We ran MS1 on TaAg₂In in No. 99 and found that its heat of formation is 0.11 eV per atom.
When BaAg2SnO4 in I222 is calculated with DFT (r2SCAN), the heat of formation is -1.43 eV per atom.
When platinum monoboride in No. 164 is calculated with DFT (r2SCAN) (remark: without LO-TO splitting), the ω_max(Γ) is 666 1/cm.
We ran DFT (r2SCAN) on SrAl2Si2O8 in P-3 and found that its lowest Γ-point phonon frequency excluding acoustic modes (imaginary reported as negative) is 108.5 1/cm.
We ran hybrid DFT (HSE06) on InAlB₂P₄ in No. 25 (5 GPa) and found that its calculated smallest valence-to-conduction band gap at the same k-point is 1.005 eV.
We ran SevenNet-l3i5 (machine-learned potential) on Sc₂MgSe₄ in No. 160 and found that its cell volume per atom is 26.7 Å³ per atom.
We ran hybrid DFT (HSE06) on CsSeO₄ in No. 2 and found that its bulk modulus B is 11 GPa.
We ran DFT (r2SCAN) on Pt₂Fe₅Pd in No. 139 and found that its net spin moment is 2.06 μB per atom.